At the r²SCAN+rVV10 level, the band of the Si-O stretch of O bonded to Hf and Si (one mode per cell) at the reacting site after the step O-H* + SiMe2(NMe2)2 → O-SiMe2(NMe2)* + HNMe2 on hydroxylated monoclinic HfO2(-111), with 2.3 terminal OH and 2.3 bridging OH per nm² (1.3 nm² cell) (remark: not checked against measurements; the product may have lower forms) shows an I_IR per cell (E ⊥ surface) of 130 km/mol.

According to transition-state theory on r²SCAN+rVV10, butanethiol adsorbed on Si0.5Ge0.5(100), with OH on each dimer's Si and H on its Ge, on alternate sides of the row (1.22 nm² cell) (remark: not checked against measurements; one random arrangement of the alloy) has an activation energy of non-dissociative desorption at 250 °C (Arrhenius) of 0.57 eV, a log₁₀ of the Arrhenius prefactor for desorption of the intact molecule, in s⁻¹, at 250 °C of 17.2, a 150 °C rate constant for desorption as the intact molecule, as log10(k/s⁻¹) of 10.4, a 250 °C rate constant for desorption as the intact molecule, as log10(k/s⁻¹) of 11.7 and a 350 °C rate constant for desorption as the intact molecule, as log10(k/s⁻¹) of 12.6.